Simulation summary

With SevenNet-l3i5 (machine-learned potential), we obtain for Lu replacing La (Lu_{La}) (7-fold site) in BiLa3O7 (space group No. 63) (1 in 12) a ΔE_sub of -0.25 eV.